crystal; symmetry; system; functional; remark; result
Cd₂NaKSb₂; P3̄m1, no. 164; Sr_K defect, 1 in every 4 substituted; optB88-vdW; doubtful: it includes the strain energy of another functional's geometry; energy of substitution -0.64 eV
Sc3Zn9Al2; C2/m; neutral Al vacancy, 28-atom cell; HSE06; -; density of states N(E) averaged over approximately EF ± 0.4 eV 0.385 states/eV per atom
OsSr₂H₆; Fm3̄m, no. 225; (110) surface, 10.7-Å-thick slab; r2SCAN+SOC; -; surface energy 0.80 J m-2
Sc₂CF₂; P3̄m1, no. 164; free-standing 2D crystal, layer count 4; HSE06+D3; -; "mean NN distance 2.212 angstrom; vertical height h between the lowest and highest atoms 25.32 angstrom; mean interlayer d-spacing 6.851 angstrom"
HfSeH₂; R3m, no. 160; V_Hf× defect, relative to the pure elements, supercell of 32 atoms; PBEsol; -; E_f 6.28 eV
Zn₆HfSc₅; Cmmm, no. 65; -; PBEsol; -; bulk modulus B 90 GPa
AlB2-type MgB2; P6/mmm; Sn substituting for Mg, 1 in 24; SCAN+rVV10; -; density of states N(E) averaged over approximately EF ± 0.4 eV 0.204 states/eV per atom
Ga₃In₄P₂As₅; R3m, no. 160; V_As× defect (site 1 of 5), relative to the pure elements, supercell of 42 atoms; PET-OMat-S (machine-learned potential); -; E_f 1.86 eV
BiRb₂CsF₆; R3, no. 146; Hᵢ× defect, calculated in a cell of 40 atoms; optB86b-vdW; doubtful; "net spin magnetisation per cell 0.004 Bohr magnetons; largest single-site spin moment (m_max) 0.001 Bohr magnetons"
HP2-SiS₂; -; Li_Si defect (site 2 of 3), 1 in every 12 substituted; r2SCAN; -; "net spin magnetisation per cell 1 Bohr magnetons; largest single-site spin moment (m_max) 0.302 Bohr magnetons"
Zn₃NiZr₂; P6₃/mmc, no. 194; (101̄0) surface, 4.4-Å-thick slab; PET-OMat-S (machine-learned potential); -; surface energy 1.42 J m-2
SiC; Cm, no. 8; -; r2SCAN; -; "unit-cell parameter a 23.03 angstrom; b lattice parameter 2.999 angstrom; cell length c 4.353 angstrom; conventional unit-cell parameter β 100.5 °"
Ag3Cu; P-6m2; (11-20) surface, 5.6 Å film; r2SCAN+D4; -; work function 4.16 eV
SnFe₂ScO₆; R3, no. 146; Bi_Sn defect, 1 in every 4 substituted; HSE06; doubtful: it includes the strain energy of another functional's geometry; energy of substitution 1.50 eV
AlCuCoTa; F4̄3m, no. 216; -; PBEsol; -; bulk modulus B 204 GPa
Fe₈Si; I4/mmm, no. 139; (101) surface, 6.2-Å-thick slab; PBEsol; -; work function 4.28 eV
CrFe2Pt9; P4/mmm; -; r2SCAN; not the ground state; "unit-cell parameter a 3.891 angstrom; cell length c 11.69 angstrom"
AlB₃P₂As₂; P3m1, no. 156; V_As× defect (3-fold site), calculated in a cell of 32 atoms; TASK; -; density of states N(E) averaged over approximately EF ± 0.4 eV 0.053 states/eV per atom
ordered Hf₀.₈Ti₀.₂N; I4/m, no. 87; (100) surface, 14.1-Å-thick slab; PBEsol; -; work function 2.49 eV
CrGa2Sb2; Ibam; (010) surface, 5.8 Å film; PBEsol; -; "mean NN distance 2.628 angstrom; distance between the top and bottom atomic planes of the slab 3.677 angstrom; shortest nearest-neighbor distance 2.563 angstrom"
W₂Ta₅; R3̄m, no. 166; (0001) surface, 6.5-Å-thick slab; r2SCAN+rVV10; -; density of states N(E) averaged over approximately EF ± 0.2 eV 1.356 states/eV per atom
In₃Sn₂Mg₁₉; P1, no. 1; intermediate pair configuration; r2SCAN+D3(BJ); -; density of states N(E) averaged over approximately EF ± 0.4 eV 0.402 states/eV per atom
BaSbSe2F; P21/c; Na substituting for Ba, 1 in 8; rVV10; -; energy of substitution 3.98 eV
FeCs₄O₃; P1̄, no. 2; Oᵢ× defect, calculated in a cell of 32 atoms; LDA; -; "net spin magnetisation per cell 16.04 Bohr magnetons; largest single-site spin moment (m_max) 3.837 Bohr magnetons"
FeCuO; P4/nmm; (100) surface, 11.3 Å film; HSE06; "not the ground state; doubtful: it includes the strain energy of another functional's geometry"; surface energy 0.97 J m-2
Ni₁₅SiAl₁₆; Fm3̄m, no. 225; -; HSE03; -; density of states N(E) averaged over approximately EF ± 0.4 eV 0.276 states/eV per atom
orthorhombic Sb₂Se₃; -; free-standing 2D crystal, 1L; rev-vdW-DF2; -; "mean NN distance 2.726 angstrom; vertical height h between the lowest and highest atoms 6.254 angstrom; unit-cell parameter a 4.012 angstrom; b lattice parameter 9.838 angstrom"
ordered Mg₀.₅Hg₀.₅Se; P1, no. 1; Au_Hg defect (site 2 of 2), 25% Au doping; DSH; -; "calculated width of the largest electronic gap close to EF 1.301 eV; calculated E_LUMO − E_HOMO 1.301 eV; net spin magnetisation per cell 1 Bohr magnetons; largest single-site spin moment (m_max) 0.339 Bohr magnetons"
Zn2Se3O; Pn-3m; -; r2SCAN; -; "density 5.791 g/cm^3; mean NN distance 2.614 angstrom; unit-cell parameter a 6.037 angstrom; average distance between O and its 4 nearest neighbours 2.614 angstrom; average distance between Se and its 4 nearest neighbours 2.614 angstrom"
NbNi8; I4/mmm; -; r2SCAN; doubtful; "elastic stiffness constant C44 131.3 GPa; ν (Hill average) 0.317; speed of sound (longitudinal, polycrystalline) 6.098 km s⁻¹; aggregate shear-wave velocity VS 3.154 km s⁻¹; Debye temperature ΘD from the average sound velocity 470.4 K"
Sn₇Ru₃; Im3̄m, no. 229; Ag_Sn defect (7-fold site), 1 in every 28 substituted; MACE-MPA-0+D3(BJ) (machine-learned potential); -; energy of substitution 1.39 eV
Al₅Ni₂Nb; I4/mmm, no. 139; -; PBEsol; -; "elastic stiffness constant C33 237.6 GPa; elastic stiffness constant C44 108.5 GPa; ν (Hill average) 0.238; speed of sound (longitudinal, polycrystalline) 7.174 km s⁻¹; aggregate shear-wave velocity VS 4.204 km s⁻¹; Debye temperature ΘD from the average sound velocity 579.4 K"